Computed values

Calculations on an O atom (bonded to 2 Ga and 1 Zn; 3.53 Å from the defect) at an O vacancy (charge 0; the missing O was bonded to 1 In and 3 Zn; nearest metals In at 1.4 Å, Zn at 1.7 Å, Zn at 2.1 Å, Zn at 2.4 Å and Ga at 3.7 Å) in melt-quenched amorphous InGaZnO4 (quench rate 270 K/ps) with DFT (r2SCAN) (remark: not checked against measurements; a learned potential made the glass; with the core hole its sign may differ) yield an initial-state ΔBE(O 1s) vs. the O mean in the defect-free film of 0.56 eV and an initial-state O 1s core-level binding energy shift relative to the same atom in the defect-free structure of 0.34 eV.
Calculations on an O atom (bonded to 3 In and 1 Ga; 3.34 Å from the defect) at interstitial H (charge -1; as a hydroxyl; nearest metals In at 2.6 Å, In at 2.8 Å, Zn at 2.8 Å, In at 2.9 Å and Zn at 3.0 Å) in amorphous phase of In-Ga-Zn-O with 4:2:3 cation stoichiometry with DFT (r2SCAN) (remark: not checked against measurements; a learned potential made the glass; it may ionize in a larger cell; metals trap two of the electrons, and in HSE06 such forms are almost never as stable as charge +1; without the cell's charged background, about 0.2 eV higher per unit of positive charge; with the core hole its sign may differ) yield an initial-state ΔBE(O 1s) vs. the O mean in the defect-free film of -0.24 eV and an initial-state O 1s core-level binding energy shift relative to the same atom in the defect-free structure of -0.36 eV.
Calculations on an O atom (bonded to 3 In and 1 Zn; 3.67 Å from the defect) at interstitial H (charge +1; as a hydroxyl; nearest metals Zn at 2.5 Å, Ga at 2.5 Å, In at 2.6 Å, Ga at 2.7 Å and In at 2.8 Å) in amorphous phase of In-Ga-Zn-O with 2:1:1 cation stoichiometry with DFT (r2SCAN) (remark: not checked against measurements; a learned potential made the glass; without the cell's charged background, about 0.2 eV higher per unit of positive charge; with the core hole its sign may differ) yield an initial-state ΔBE(O 1s) vs. the O mean in the defect-free film of 0.18 eV and an initial-state O 1s core-level binding energy shift relative to the same atom in the defect-free structure of 0.04 eV.